Computed values

formula, space group, theory, lowest zone-center optical phonon frequency (negative if imaginary) [cm^-1]
TiTe2 (titanium ditelluride), P6_3/mmc, r2SCAN+rVV10, 25.93